Computed values

compound	symmetry	theory	bulk modulus B_0 [GPa]
S2Se2SnZr	P-3m1	rVV10	37
Ca2SiAl	Cmcm	PBEsol	52